Simulation summary

According to DD-RSH-CAM, Ni on Ba's site in rhombohedral BaTiO3 (R3m) has a distance from the Ni atom to its nearest neighbour, O (charge +2) of 1.85 Å, a displacement of the Ni atom from the lattice site (charge +2) of 1.17 Å, a distance from the Ni atom to its nearest neighbour, O (charge +1) of 1.83 Å, a displacement of the Ni atom from the lattice site (charge +1) of 1.43 Å, a distance from the Ni atom to its nearest neighbour, O (charge 0) of 1.97 Å and a displacement of the Ni atom from the lattice site (charge 0) of 1.21 Å.